Simulation summary

The band of the rock of CH2 bonded to C and N (mixed with the C-C stretch of CH2 bonded to C and N; the 3rd highest in wavenumber of 4 such; one mode per cell) at the reacting site after the step O-H* + SiMe3(NC4H8) → O-SiMe2(NC4H8)* + CH4 on α-cristobalite SiO2(101) with a single-silanol density of 4.9 nm⁻² (1.6 nm² cell) was studied in r²SCAN+rVV10 (remark: not checked against measurements; the product may have lower forms), where its IR intensity per cell from the dynamic dipole normal to the surface equals 1.3 km/mol.